[HSE06 ΔSCF on r²SCAN+rVV10 geometries] clean (0001) surface of β-Si3N4, Si atom (in C4H9Si; bonded to 4 C) of reacted SiMe4 (split into C4H9Si (on Si) and 3 × H (on N)), coverage 0.67 per nm² (remark: not checked against measurements; the surface is metastable, as it has a lower form; other products may be lower): core-level Si 2p3/2 binding-energy shift (relative to Si bonded to 4 C in gaseous SiMe4) = 0.47 eV